First-principles data

formula; case; theory; remark; result
F on O's site in amorphous InGaZnO4 of low density (5.24 g/cm³); at an O site originally bonded to Ga at 1.87 Å, In at 2.11 Å, In at 2.15 Å; HISS; "a learned potential made the glass; not checked against measurements; one site in one model; one of its charges may have a lower form; it settled at another place or with other bonds; in a larger cell the conduction band may take its electrons"; (+/-) defect level below the bottom of the conduction band -0.55 eV
interstitial oxygen in amorphous gallium zinc oxide (Ga:Zn = 1:2); at a site where it rests at charge 0 as a peroxide ion, with O bonded to Ga at 1.97 Å, Zn at 2.29 Å, and O bonded to Zn at 2.05 Å, Ga at 2.11 Å, Zn at 2.21 Å; HSE06; "a learned potential made the glass; not checked against measurements, and a related check on crystals missed; the RPA puts such levels lower in energy; one site in one model"; (0/2-) defect level below the bottom of the conduction band 1.11 eV